At the CCSD(T)//ωB97X-D3(BJ) level, the gas-phase dissociative electron attachment e⁻ + MoO2I2 → MoOI2 + O⁻ (remark: not checked against measurements; some of this molecule's thresholds have a large triples correction) shows an E<sub>th</sub> (thermochemical, 0 K) of 4.73 eV. At the ωB97M-V//ωB97X-D3(BJ) level, the gas-phase dissociative ionization e⁻ + ClO2F → ClOF + O⁺ + 2 e⁻ (remark: not checked against measurements) shows an E<sub>th</sub> (thermochemical, 0 K) of 16.81 eV. At the PBE0-D3(BJ)//ωB97X-D3(BJ) level, the gas-phase ion-pair formation e⁻ + Zn(iPr) → Zn⁺ + iPr⁻ + e⁻ (remark: not checked against measurements) shows an E<sub>th</sub> (thermochemical, 0 K) of 10.02 eV. According to B2GP-PLYP-D3(BJ)//ωB97X-D3(BJ), the gas-phase dissociative electron attachment e⁻ + ZnMe(hfac) → ZnMe + hfac⁻ (hfac: hexafluoroacetylacetonato) (remark: not checked against measurements) has an E<sub>th</sub> (thermochemical, 0 K) of 0.47 eV. According to r2SCAN-D4//ωB97X-D3(BJ), Cl⁺ fragment ion production via e⁻ + MnOCl<sub>2</sub> → MnOCl + Cl⁺ + 2e⁻ in the gas phase (remark: not checked against measurements) has an E<sub>th</sub> (thermochemical, 0 K) of 16.57 eV. At the ωB97M-V//ωB97X-D3(BJ) level, the gas-phase dissociative ionization e⁻ + HNEtMe → C2H5 + NHMe⁺ (rearranged) + 2 e⁻ (parent molecule: ethylmethylamine) shows an E<sub>th</sub> (thermochemical, 0 K) of 9.38 eV. According to r2SCAN-D4//ωB97X-D3(BJ), dissociative electron ionisation of an isolated GeHI molecule into GeH⁺, atomic iodine and 2 outgoing electrons (remark: not checked against measurements) has an E<sub>th</sub> (thermochemical, 0 K) of 10.87 eV. According to ωB97M-V//ωB97X-D3(BJ), the gas-phase ion-pair formation e⁻ + Ga(O)H → GaO⁺ + H⁻ + e⁻ (remark: not checked against measurements; unsure, as CCSD(T) disagrees) has an E<sub>th</sub> (thermochemical, 0 K) of 11.98 eV. According to r2SCAN-D4//ωB97X-D3(BJ), the gas-phase dissociative ionization e⁻ + Ta(NtBu)Br3 → Ta(NtBu)Br2⁺ + Br + 2 e⁻ (remark: not checked against measurements) has an E<sub>th</sub> (thermochemical, 0 K) of 11.82 eV. According to CCSD(T)//ωB97X-D3(BJ), the electron-induced heterolytic cleavage CHI → CI⁺ + H⁻ in the gas phase (remark: not checked against measurements; a ground state's spin is unsure; spin-contaminated) has an E<sub>th</sub> (thermochemical, 0 K) of 11.07 eV. According to PBE0-D3(BJ)//ωB97X-D3(BJ), the gas-phase dissociative electron attachment e⁻ + SiHFI → SiFI⁻ + H (remark: not checked against measurements) has an E<sub>th</sub> (thermochemical, 0 K) of 0.73 eV. According to ωB97M-V//ωB97X-D3(BJ), the gas-phase dissociative ionization e⁻ + ZnCl(OAc) → Zn(OAc)⁺ + Cl + 2 e⁻ (remark: not checked against measurements) has an E<sub>th</sub> (thermochemical, 0 K) of 12.40 eV.